Computed values

ScSi in Cmcm, no. 63, Oᵢ–Vac(Sc), in a hole beside the vacant site / r2SCAN + defect scattering theory (remark: not checked against measurements; another form may be the real one) / residual resistivity in the dilute limit (averaged over directions): 67.8 μΩ cm per at.% / residual resistivity in the dilute limit (along a): 102 μΩ cm per at.% / residual resistivity in the dilute limit (along b): 85.6 μΩ cm per at.% / residual resistivity in the dilute limit (along c): 15.9 μΩ cm per at.%
Au in Fm-3m, no. 225, Cᵢ–Vac(Au) / PBEsol + defect scattering theory / residual resistivity in the dilute limit: 10.0 μΩ cm per at.%
Ti₅Si₃ in P6₃/mcm, no. 193, O at a vacancy of Si near Si on Ti's site, substituting one 4d Ti atom / r2SCAN + defect scattering theory (remark: not checked against measurements; only the initial slope, as a whole at.% may add far less; probably only metastable against splitting into two defects) / residual resistivity in the dilute limit (averaged over directions): 121 μΩ cm per at.% / residual resistivity in the dilute limit (along a): 143 μΩ cm per at.% / residual resistivity in the dilute limit (along c): 78.0 μΩ cm per at.%
Al in Fm-3m, interstitial H next to a vacancy of Al / RPBE + defect scattering theory / residual resistivity in the dilute limit: 2.01 μΩ cm per at.%